DFT results

compound	space group	case	theory	computed electronic band gap [eV]
GeSbTe3	P21/m	at 1 GPa	rVV10	0.00
K2SrCd2S4	C2/m	-	TASK	3.27
CsCaBr3	P4/mbm, #127	-	evGW0@r2SCAN	7.26
InCu2Bi	Pm, #6	at 8 GPa	TM	0.00